We ran DFT-r2SCAN on W diffusion via vacancies in Ta2AlC (P63/mmc, hexagonal) (replacing aluminum, with an aluminum-site vacancy as its partner) and found that its W magnetic moment at the saddle point is 0.0 Bohr magnetons, its defect relaxation volume in the saddle-point configuration is 1.6 Å³, its closest W-Al contact in the saddle-point configuration is 2.58 Å and its closest W-Ta contact in the saddle-point configuration is 2.64 Å.